Computed values

A (001)-oriented surface of PbIn$_{2}$S$_{4}$ in Pnma was studied in r2SCAN+rVV10, where its E$_{surf}$ equals 0.6 J/m².
The (001) surface of La2RuPdGe2 in P-4m2 was studied in r2SCAN meta-GGA, where its work function Φ equals 2.2 eV.
Within r2SCAN+rVV10, Au$_{2}$SiS$_{3}$ in Cc is found to have a net magnetization of 0.0 μ_B/atom.
Co$_{7}$AuAs$_{16}$O$_{48}$ in C2/m was studied in r2SCAN+U (remark: the magnetic order is undecided), where its site magnetic moment (max.) equals 2.68 μ_B, its magnetization equals 0.03 T and its min(E$_{non}$-FM) − E$_{FM}$ equals -8 meV per magnetic atom.
Within an optimally tuned hybrid with spin-orbit coupling, Cs$_{2}$Cu$_{2}$ThS$_{4}$ in C2/m is found to have a computed E$_{gap}$ of 2.5 eV.
Within r2SCAN+U, K$_{2}$MnAs$_{2}$O$_{6}$ in P2$_{1}$ is found to have a site magnetic moment (max.) of 4.08 μ_B, a magnetization of 0.00 T and a min(E$_{non}$-FM) − E$_{FM}$ of -2.8 meV per magnetic atom.
Within r2SCAN+U, a neutral oxygen vacancy in Rb$_{6}$Fe$_{6}$SnSi$_{17}$O$_{48}$ in P1 (O-rich) is found to have an E$_{form}$ of 2.5 eV.
AgCuSb$_{2}$S$_{4}$ in C2/c was studied in HSE06 hybrid DFT, where its computed E$_{gap}$ equals 2.1 eV.
Within RPBE, a (111)-oriented surface of Cu3Au-type VPt$_{3}$ is found to have an OH adsorption energy (RPBE) of -0.50 eV.
Within r2SCAN+rVV10, MgCd$_{2}$As$_{6}$O$_{18}$ in R$\bar{3}$m is found to have an average volume per atom of 11 Å^3/atom.
Within G0W0@r2SCAN, La$_{8}$PdTa$_{6}$WO$_{32}$ in P1 (start: r²SCAN) is found to have a min. E$_{g}$^dir (G0W0, r2SCAN start) of 2.40 eV and a difference between the direct and fundamental band gaps (G0W0 from r2SCAN) of 0.04 eV.
Within r2SCAN meta-GGA, Ni$_{8}$PdPt$_{3}$Ir$_{4}$O$_{32}$ in Pmmm is found to have a computed E$_{gap}$ of 0.0 eV.